crystal & space group & theory & remark & maximum local magnetic moment [μB] & magnetic polarization J [T] & energy advantage of parallel spin alignment over the best alternative arrangement [meV per magnetic atom] \\
\hline
Be₈Cd₃₁TaTe₄₀ & P1, no. 1 & r2SCAN+rVV10 & the magnetic order is undecided & 1.51 & 0.01 & 0.0 \\